Computed values

[HSE06+D3] AgZn2AlTe4 (I-4): formation energy = -0.45 eV per atom
[r²SCAN+rVV10, against HSE06's band edges] MgBe3Po2Te2 (P-4m2), hydrogen at an interstitial site: defect's donor level, below the conduction-band bottom = 1.98 eV, defect's acceptor level, above the valence-band top = 0.45 eV, defect's deepest level, from the nearer band edge = 0.45 eV, formation energy of interstitial H⁺ at the valence-band top = 1.40 eV